Calculated properties

According to optB88-vdW//rev-vdW-DF2, c-[CCCHCHCH]* → CCHCHCHC* on Ir(100) (remark: not checked against measurements) has a ΔrE for separately adsorbed species of -0.32 eV.

According to BEEF-vdW + harmonic transition-state theory on rescaled rev-vdW-DF2 geometries and vibrations, S in-diffusion at MnP-type RhSi(011) terminated by Si (axes b < a < c, 1.3 S atoms/nm², from its most stable site on the surface to that up to 2.15 Å deep) (remark: not checked against measurements; rough, as the saddle is mainly a motion of other atoms; the saddle leads to a state with a displaced host atom) has a common logarithm of the first-order rate constant (s⁻¹) at 200 °C of -29.5, a common logarithm of the first-order rate constant (s⁻¹) at 300 °C of -22.2 and a common logarithm of the first-order rate constant (s⁻¹) at 400 °C of -17.1.